Simulation summary

At the PBE level, AgCuAl₂ (#10) ((001) biaxial strain, ε∥ = +2.4%, ε⊥ = 0) shows a mean nearest-neighbor separation of 2.716 Å, a d_min(Cu–first shell) of 2.716 Å and a longest Cu–neighbour distance in the first coordination sphere of 2.969 Å.

According to PBE, GeSi₂O₆ (#5) ((001) biaxial strain, ε∥ = +2%, ε⊥ = 0) has a mean nearest-neighbor separation of 1.646 Å, a d_min(Ge–first shell) of 1.754 Å and a longest Ge–neighbour distance in the first coordination sphere of 1.755 Å.

At the PBEsol level, MoFe₂B₄ (#71) (uniaxially strained by +1.5% along [001], zero transverse strain) shows a mean nearest-neighbor separation of 1.947 Å, a d_min(Mo–first shell) of 2.328 Å and a longest Mo–neighbour distance in the first coordination sphere of 2.474 Å.

At the PBEsol level, MgHg₂CoO₄ (#8) (at the lattice parameters of MgCd₂CoO₄) shows a mean nearest-neighbor separation of 2.012 Å and a mean bond length between the Hg site and its 4 nearest neighbours of 2.249 Å.

At the PBE level, Co4Hf4Ge7 (I4/mmm) (+1% biaxial strain in the (001) plane, other dimensions held) shows a mean nearest-neighbor separation of 2.553 Å, a d_min(Ge–first shell) of 2.450 Å and a longest Ge–neighbour distance in the first coordination sphere of 3.153 Å.

According to PBE, AuCu₃Sn₄ (#164) (sheared by +3.6% between the [112̄0] and [11̄00] axes) has a mean nearest-neighbor separation of 2.650 Å, a d_min(Au–first shell) of 2.708 Å and a longest Au–neighbour distance in the first coordination sphere of 2.868 Å.

At the PBE level, ZrPtSi (#62) (at the lattice parameters of TiPtSi) shows a mean nearest-neighbor separation of 2.510 Å and a mean bond length between the Zr site and its 15 nearest neighbours of 2.967 Å.

At the PBE+D3(BJ) level, TaPtSe₄ (#15) (uniaxially strained by +1.5% along [010], zero transverse strain) shows a mean nearest-neighbor separation of 2.513 Å, a d_min(Se–first shell) of 2.498 Å and a longest Se–neighbour distance in the first coordination sphere of 2.672 Å.

At the PBEsol level, Ga4N3F3 (C2) (on the lattice of Al4N3F3) shows a mean nearest-neighbor separation of 1.891 Å and a mean distance between the Ga site and its first-shell neighbors of 1.972 Å.

According to PBEsol, δ-NbN (at the lattice parameters of HfN) has a mean nearest-neighbor separation of 2.253 Å and a mean bond length between the Nb site and its 6 nearest neighbours of 2.253 Å.

According to PBE, HfZrC2 (R-3m) (+3% shear strain between [1-100] and [0001]) has a mean nearest-neighbor separation of 2.301 Å, a d_min(C–first shell) of 2.296 Å and a longest C–neighbour distance in the first coordination sphere of 2.368 Å.

According to PBEsol, tetragonal perovskite BaTiO₃ (sheared by +3.6% between the [110] and [001] axes) (remark: doubtful: the cells may differ in a second way, such as a distortion that only some of them made, so their differences needn't come from the stated change) has a mean nearest-neighbor separation of 2.050 Å, a d_min(Ti–first shell) of 1.846 Å and a longest Ti–neighbour distance in the first coordination sphere of 2.229 Å.

At the PBE level, a 2D slab of MoSeS shows a mean nearest-neighbor separation of 2.453 Å, a height difference Δz between the highest and lowest atoms of 3.443 Å, a lattice parameter along the a axis of 5.623 Å and a mean bond length between the Mo site and its 6 nearest neighbours of 2.477 Å.

At the PBE level, CuAlO2 (P3m1) (on the lattice of CuGaO2) shows a mean nearest-neighbor separation of 1.869 Å and a mean bond length between the Al site and its 4 nearest neighbours of 1.889 Å.

According to PBEsol, IrPtSi₂ (#11) ((100) biaxial strain, ε∥ = +1.5%, ε⊥ = 0) has a mean nearest-neighbor separation of 2.423 Å, a d_min(Ir–first shell) of 2.405 Å and a longest Ir–neighbour distance in the first coordination sphere of 3.054 Å.

At the PBE level, delafossite CuInO₂ (#166) ((0001) biaxial strain, ε∥ = +2%, ε⊥ = 0) shows a mean nearest-neighbor separation of 1.954 Å, a d_min(In–first shell) of 2.235 Å and a longest In–neighbour distance in the first coordination sphere of 2.235 Å.

At the r2SCAN level, Ti₃Nb₂VN₆ (#38) ((001) biaxial strain, ε∥ = +3%, ε⊥ = 0) shows a mean nearest-neighbor separation of 2.148 Å, a d_min(V–first shell) of 2.122 Å and a longest V–neighbour distance in the first coordination sphere of 2.168 Å.

According to PBEsol, Hg2AsI (R3m) (on the lattice of Cd2AsI) has a mean nearest-neighbor separation of 2.665 Å and a mean distance between the Hg site and its first-shell neighbors of 2.572 Å.

According to r2SCAN, Ag₂InSn (#65) ((010) biaxial strain, ε∥ = +2%, ε⊥ = 0) has a mean nearest-neighbor separation of 3.125 Å, a d_min(Sn–first shell) of 3.125 Å and a longest Sn–neighbour distance in the first coordination sphere of 3.218 Å.

At the PBEsol level, Ga₂AsSb (#25) (at the lattice parameters of Al₂AsSb) shows a mean nearest-neighbor separation of 2.683 Å and a mean distance between the Ga site and its first-shell neighbors of 2.830 Å.

At the PBE+D3(BJ) level, AuTeI (#14) ((010) biaxial strain, ε∥ = +3%, ε⊥ = 0) shows a mean nearest-neighbor separation of 2.690 Å, a d_min(Te–first shell) of 2.677 Å and a longest Te–neighbour distance in the first coordination sphere of 2.720 Å.

According to PBE+D3(BJ), InTe (#194) (uniaxially strained by +1.6% along [112̄0], zero transverse strain) has a mean nearest-neighbor separation of 2.830 Å, a d_min(Te–first shell) of 2.864 Å and a longest Te–neighbour distance in the first coordination sphere of 2.870 Å.

According to PBE, Zn5S2Se3 (I-4m2) (+1.5% biaxial strain in the (100) plane, other dimensions held) has a mean nearest-neighbor separation of 2.439 Å, a d_min(S–first shell) of 2.402 Å and a longest S–neighbour distance in the first coordination sphere of 2.414 Å.

According to PBE, HfTiNi₂Sn₂ (#31) ((100) biaxial strain, ε∥ = +4.5%, ε⊥ = 0) has a mean nearest-neighbor separation of 2.658 Å, a d_min(Hf–first shell) of 2.665 Å and a longest Hf–neighbour distance in the first coordination sphere of 2.764 Å.